DFT results

* SiO<sub>2</sub>(0001) (α-quartz, bare, siloxane termination), reaction NH3 → NH2* + H* (dissociative adsorption), simulation cell of area 1.44 nm²: rev-vdW-DF2//r2SCAN+rVV10 (remark: not checked against measurements) energy change on reactant adsorption (adsorbed minus separated) -0.21 eV, reaction energy from separated reactants to product at the most stable site found -0.29 eV